Computed values

## PtSe2, sheet, two layers, parallel, Se over Se
DFT-LDA results
VBM depth below vacuum: 5.6 eV

## BiSbSTe₂, 2D slab
PBE+D3 results
calculated VBM–CBM gap: 0.8 eV